{"compound": "fluorinated m-HfO2(-111) slab with 18.3 F atoms per nm² of surface", "system": "surface F atom (bonded to Hf; 0.5 Å below the adsorbate-free surface's top heavy atom) beside intact adsorbed H2O2, coverage 0.76 per nm²", "method": "PBEsol ΔSCF on r2SCAN+rVV10 geometries", "remark": "its lab check passed, but had no case like this; the surface is metastable, as it has a lower form; a bond of the surface opens", "core-level F 1s binding energy (from the vacuum level of the adsorbate-free surface, calibrated to one measured line) [eV]": 691.07}